Calculated properties

the tetragonal (P42/nmc) phase of Hf₀.₅Zr₀.₅O₂ doped with Ga on 6.25% of cation sites, with 1.56% of the O sites vacant for charge compensation (polar-phase (111) in-plane lattice, ε_∥ = -3%, this phase in its lowest-energy epitaxial orientation, single quasirandom Hf₁₅Zr₁₅Ga₂O₆₃ supercell) was studied in r2SCAN meta-GGA (remark: not checked against measurements; the tetragonal cell is distorted, and is tetragonal only on average), where its shortest edge length of the pseudo-cubic unit cell equals 5.089 angstrom, its intermediate pseudo-cubic cell parameter equals 5.097 angstrom and its largest of the three pseudocubic cell lengths equals 5.291 angstrom.
Within DFT (PBEsol), HfO₂ in the polar orthorhombic Pca2_1 phase (film constrained in plane to the (111) net of the polar phase, biaxially strained by +2%, in its own energetically favored orientation) (remark: not checked against measurements) is found to have a shortest edge length of the pseudo-cubic unit cell of 5.059 angstrom, an intermediate pseudo-cubic cell parameter of 5.073 angstrom and a largest of the three pseudocubic cell lengths of 5.277 angstrom.